Formula & Space group & Theory & Result \\
\hline
MgHf$_{3}$Ir$_{4}$ & R$\bar{3}$m, rhombohedral & DFT (r2SCAN) & mean atoms-in-molecules (AIM) charge on Mg 1.62 e; mean atoms-in-molecules (AIM) charge on Hf 1.83 e; mean atoms-in-molecules (AIM) charge on Ir -1.78 e \\
Cs$_{2}$PaI$_{5}$Cl & I4mm, tetragonal & r²SCAN+rVV10 & mean atoms-in-molecules (AIM) charge on Cs 0.85 e; mean atoms-in-molecules (AIM) charge on Pa 2.16 e; mean atoms-in-molecules (AIM) charge on I -0.63 e; mean atoms-in-molecules (AIM) charge on Cl -0.70 e \\
MgHfCu2 & P4/mmm & DFT (r2SCAN) & mean atoms-in-molecules (AIM) charge on Mg 1.54 e; mean atoms-in-molecules (AIM) charge on Hf 1.34 e; mean atoms-in-molecules (AIM) charge on Cu -1.44 e \\
Zr$_{5}$NiRu$_{4}$ & P4/mmm, tetragonal & DFT (r2SCAN) & mean atoms-in-molecules (AIM) charge on Zr 1.51 e; mean atoms-in-molecules (AIM) charge on Ni -1.29 e; mean atoms-in-molecules (AIM) charge on Ru -1.57 e \\
K4SnSe4 & Pnma & r²SCAN+rVV10 & mean atoms-in-molecules (AIM) charge on K 0.81 e; mean atoms-in-molecules (AIM) charge on Sn 1.21 e; mean atoms-in-molecules (AIM) charge on Se -1.12 e \\
Ni$_{3}$PtSi$_{4}$ & P2$_{1}$/m, monoclinic & DFT (r2SCAN) & mean atoms-in-molecules (AIM) charge on Ni -0.42 e; mean atoms-in-molecules (AIM) charge on Pt -1.47 e; mean atoms-in-molecules (AIM) charge on Si 0.68 e \\
zinc-blende AlP & F-43m & DFT (r2SCAN) & mean atoms-in-molecules (AIM) charge on Al 2.19 e; mean atoms-in-molecules (AIM) charge on P -2.19 e \\
Sc2ZrAl & I4/mmm & DFT (r2SCAN) & mean atoms-in-molecules (AIM) charge on Sc 1.08 e; mean atoms-in-molecules (AIM) charge on Zr -0.48 e; mean atoms-in-molecules (AIM) charge on Al -1.67 e \\
BaLaCu2Si2 & P-3m1 & DFT (r2SCAN) & mean atoms-in-molecules (AIM) charge on Ba 1.24 e; mean atoms-in-molecules (AIM) charge on La 1.56 e; mean atoms-in-molecules (AIM) charge on Cu -0.49 e; mean atoms-in-molecules (AIM) charge on Si -0.91 e \\
Cs3PtP2 & C2/c & r²SCAN+rVV10 & mean atoms-in-molecules (AIM) charge on Cs 0.71 e; mean atoms-in-molecules (AIM) charge on Pt -0.83 e; mean atoms-in-molecules (AIM) charge on P -0.65 e \\
C$_{2}$H$_{8}$AsNO$_{3}$ & P2$_{1}$, monoclinic & r²SCAN+rVV10 & mean atoms-in-molecules (AIM) charge on C 0.42 e; mean atoms-in-molecules (AIM) charge on H 0.29 e; mean atoms-in-molecules (AIM) charge on As 1.75 e; mean atoms-in-molecules (AIM) charge on O -1.24 e; mean atoms-in-molecules (AIM) charge on N -1.20 e \\
Y$_{4}$TiIr$_{5}$ & P4/mmm, tetragonal & DFT (r2SCAN) & mean atoms-in-molecules (AIM) charge on Y 1.67 e; mean atoms-in-molecules (AIM) charge on Ti 1.61 e; mean atoms-in-molecules (AIM) charge on Ir -1.66 e \\
NiPS & P21/c & DFT (r2SCAN) & mean atoms-in-molecules (AIM) charge on Ni 0.39 e; mean atoms-in-molecules (AIM) charge on P 0.22 e; mean atoms-in-molecules (AIM) charge on S -0.61 e \\
Sm2MgGe2 & P4/mbm & DFT (r2SCAN) & mean atoms-in-molecules (AIM) charge on Sm 1.33 e; mean atoms-in-molecules (AIM) charge on Mg 0.94 e; mean atoms-in-molecules (AIM) charge on Ge -1.80 e \\
C$_{16}$H$_{14}$CdO$_{7}$ & P$\bar{1}$, triclinic & r²SCAN+rVV10 & mean atoms-in-molecules (AIM) charge on Cd 1.44 e; mean atoms-in-molecules (AIM) charge on H 0.16 e; mean atoms-in-molecules (AIM) charge on C 0.31 e; mean atoms-in-molecules (AIM) charge on O -1.24 e \\
TiCoNi & P$\bar{3}$m1, trigonal & DFT (r2SCAN) & mean atoms-in-molecules (AIM) charge on Ti 1.38 e; mean atoms-in-molecules (AIM) charge on Co -0.76 e; mean atoms-in-molecules (AIM) charge on Ni -0.62 e \\
Rb5NbS4Cl2 & Amm2 & r²SCAN+rVV10 & mean atoms-in-molecules (AIM) charge on Rb 0.84 e; mean atoms-in-molecules (AIM) charge on Nb 1.96 e; mean atoms-in-molecules (AIM) charge on S -1.11 e; mean atoms-in-molecules (AIM) charge on Cl -0.86 e \\
Cu3Ag & Cmcm & DFT (r2SCAN) & mean atoms-in-molecules (AIM) charge on Cu 0.05 e; mean atoms-in-molecules (AIM) charge on Ag -0.14 e \\
RbLi6(BO3)2F & Pnma, orthorhombic & DFT (r2SCAN) & mean atoms-in-molecules (AIM) charge on Rb 0.88 e; mean atoms-in-molecules (AIM) charge on Li 0.89 e; mean atoms-in-molecules (AIM) charge on B 2.40 e; mean atoms-in-molecules (AIM) charge on O -1.69 e; mean atoms-in-molecules (AIM) charge on F -0.90 e \\
LiNbOsAl & F$\bar{4}$3m, cubic & DFT (r2SCAN) & mean atoms-in-molecules (AIM) charge on Li 0.82 e; mean atoms-in-molecules (AIM) charge on Nb 0.98 e; mean atoms-in-molecules (AIM) charge on Os -3.36 e; mean atoms-in-molecules (AIM) charge on Al 1.56 e \\
Y2P4O13 & C2221 & DFT (r2SCAN) & mean atoms-in-molecules (AIM) charge on Y 2.38 e; mean atoms-in-molecules (AIM) charge on P 3.90 e; mean atoms-in-molecules (AIM) charge on O -1.57 e \\
Li4Au5 & I4/mmm & DFT (r2SCAN) & mean atoms-in-molecules (AIM) charge on Li 0.87 e; mean atoms-in-molecules (AIM) charge on Au -0.70 e \\
Sc$_{13}$Co$_{2}$ & P$\bar{1}$, triclinic & DFT (r2SCAN) & mean atoms-in-molecules (AIM) charge on Sc 0.62 e; mean atoms-in-molecules (AIM) charge on Co -3.47 e \\
Zr2WRu5B2 & P4/mbm & DFT (r2SCAN) & mean atoms-in-molecules (AIM) charge on Zr 1.72 e; mean atoms-in-molecules (AIM) charge on W 0.70 e; mean atoms-in-molecules (AIM) charge on Ru -0.67 e; mean atoms-in-molecules (AIM) charge on B -0.38 e \\